Q: What does r2SCAN give for a Zn atom (bonded to 4 O and 1 H; to 4 O without the defect; 1.93 Å from the defect) at an O vacancy holding one H (charge -1; as H on metal; the missing O was bonded to 1 In and 3 Zn; nearest metals Zn at 1.6 Å, Zn at 1.9 Å, In at 2.1 Å, Zn at 2.5 Å and Zn at 3.1 Å) in amorphous In-Zn oxide (In:Zn = 1:5) (remark: such values missed their lab check; a learned potential made the glass; it may ionize in a larger cell; metals trap two of the electrons, and in HSE06 such forms are almost never as stable as charge +1; the sign means little, as η is near 1)?
A: The zinc-67 quadrupolar coupling C_Q is -22.7 MHz and the η (EFG) is 0.94.

Task: estimate the harmonic transition-state theory on rev-vdW-DF2 result for the reaction Ti(CH3)Cl3* → TiCl3* + CH3* on Al-terminated Al3Ti(110) precovered with 3.6 CH3CH(CH2)CH3 per nm² (periodic surface cell of 1.4 square nanometres) (remark: this method missed its lab check on clean surfaces' barriers; the barrier may be too high, as the path starts above the reactants' lowest state; the layer rearranges into a higher form than its reference, and a lower one may exist; a lower path may have been missed; DFT didn't follow the whole path; may be too fast, as any rise to the separated fragments isn't counted).
Answer: log10 of the forward rate constant in s⁻¹ at 200 °C -0.9, log10 of the forward rate constant in s⁻¹ at 300 °C 1.2, log10 of the forward rate constant in s⁻¹ at 400 °C 2.6 and common logarithm of the reaction probability per surface collision from the gas phase at 300 °C, layer blocking not included -10.7